PBE0-D3(BJ)//ωB97X-D3(BJ) run on the gas-phase dissociative ionization e⁻ + CH2ClI → CH2I + Cl⁺ + 2 e⁻ finished: Eth (thermochemical, 0 K) = 16.30 eV
LAK on r2SCAN geometries run on InGaZnO4 in the amorphous phase, O atom (bonded to 2 Ga and 1 Zn; to 1 In, 1 Ga and 1 Zn without the defect; 3.66 Å from the defect) at an O vacancy holding two H (charge 0; as one H on metal and a hydroxyl; the missing O was bonded to 3 In; nearest metals In at 2.0 Å, In at 2.1 Å, In at 2.3 Å, Zn at 3.0 Å and Zn at 3.2 Å) (remark: such values missed their lab check; a learned potential made the glass; it may ionize in a larger cell; includes a lasting rearrangement of the glass) finished: ¹⁷O quadrupole coupling constant (C_Q) = 4.43 MHz
DFT-r2SCAN run on indium zinc oxide (amorphous, 1 In per 3 Zn), O atom (bonded to 4 Zn at 1.90 to 2.05 Å), undefected host, quenched structure no. 1 (remark: such values missed their lab check; a learned potential made the glass) finished: ¹⁷O quadrupole coupling constant (C_Q) = -1.01 MHz, η (EFG) = 0.80
BEEF-vdW on rev-vdW-DF2 geometries run on bare TiN(100) surface, ordered monolayer of the thiol C11H24S (R-SH → RS* + ½ H2, R = undecyl), 3.74 molecules/nm², 1 per cell (remark: this kind of calculation missed its lab check; such changes were mostly too negative) finished: work function shift ΔΦ on coating = 1.02 eV